RhBi2 in P21/c, No. 14 (-3% (001) biaxial strain) was studied in SevenNet-0 (machine-learned potential), where its total energy per atom referenced to zero strain equals 14.64 meV per atom and its average in-plane stress (σxx + σyy)/2 (tensile > 0) equals -2.904 GPa.
Co2AuCu3Sn6 in P312, No. 149 (ε_[11-20] = +2.4%, uniaxial) was studied in PBEsol (remark: doubtful), where its total energy per atom referenced to zero strain equals 3.117 meV per atom.